Computed values

Crystal, Space group, Functional, Calculated band gap E_g [eV]
Mo2S3Te, Pm, HSE06+D3(BJ), 1.1